DFT results

With DFT (r2SCAN), we obtain for Zr substituting for Ca in Ca2Zn3InGa4 [C222] (1 in 6) a density of states within about 0.4 eV of the Fermi level of 0.252 states/eV per atom.
With r²SCAN+D3(BJ), we obtain for a sheet of HfTe2 [R-3m] (2 layers) a mean distance to the nearest neighbour of 2.880 Å, a height between the outermost atoms of 10.46 Å and a mean spacing of the layers of 6.969 Å.
Calculations on a neutral S-on-Pt antisite (site 4 of 5) in Pt5S4Se5Te [P3m1] (45-atom cell, from the pure elements) with rVV10 yield a formation energy of 1.68 eV.
With PET-MAD-S 1.6 (machine-learned potential), we obtain for the (001) facet of orthorhombic YAsTe [No. 62] (4.0 Å thick film) a surface energy of 0.46 J/m2.
With MEAM (force field), we obtain for the (0001) facet of hexagonal MnNi₃ [No. 194] (6.1 Å thick film) a surface energy of 1.53 J/m2.
With DFT (r2SCAN), we obtain for the Ti_Al× defect (5-fold site) in monoclinic Ti₂CoCu₃Al₂ [No. 6] (32-atom host supercell) (remark: doubtful: a label or description may not fit the structure that was computed) a mean outward shift of the defect site's first shell of neighbours of 0.022 Å.
With DFT (r2SCAN), we obtain for the (010) facet of monoclinic Al₂Si₂O₇ [No. 12] (8.1 Å thick film) a surface energy of 1.32 J/m2.
With PET-OMat-S (machine-learned potential), we obtain for trigonal Co₂AgCu₃ [No. 156] a formation energy of 0.14 eV/atom.
Calculations on the (110) facet of orthorhombic BaAg₂SiSe₂Te₂ [No. 42] (10.9 Å thick film) with PBEsol+SOC yield an ionization energy of 5.00 eV.
With DFT (PBEsol), we obtain for the S_O defect (site 5 of 5) in y-Y₂Si₂O₇ (sublattice concentration 1/28) (remark: doubtful: the cell isn't fully relaxed) a substitution energy of 3.71 eV.
Calculations on the (100) facet of tetragonal TaPd [No. 129] (9.8 Å thick film) with WC yield a density of states within about 0.2 eV of the Fermi level of 0.969 states/eV per atom.
With PET-OMat-S (machine-learned potential), we obtain for the Fe_Pt defect (site 3 of 3) in monoclinic PuPt₅ [No. 8] (sublattice concentration 1/30) a substitution energy of 0.19 eV.
With DFT (LDA), we obtain for Mo substituting for Zr in MnFeZrSi2 [I-4m2] (1 in 5) a density of states within about 0.4 eV of the Fermi level of 0.785 states/eV per atom, a spin polarisation near the Fermi level of -28.84 %, a net spin moment of the cell of 18.35 μB and a largest spin moment on one atom of 2.191 μB.
With HISS+SOC, we obtain for monoclinic CsZnInP₂ [No. 12] (remark: doubtful) a mean electron effective mass of 0.38 m_e.
With DFT (PBEsol), we obtain for the Ag_Mg defect (site 1 of 4) in tetragonal Mg₉In₂Sn [No. 123] (sublattice concentration 1/36) a substitution energy of 0.03 eV.
With LAK, we obtain for rhombohedral Y₃ScO₆ [No. 148] an onset of strong absorption (10 per μm) of 5.659 eV, a reflectance at 589 nm of 10.83 %, a refractive index at 589 nm of 1.981, an extinction coefficient at 589 nm of 0.000, a refractive index at 193 nm of 2.706 and an extinction coefficient at 193 nm of 0.743.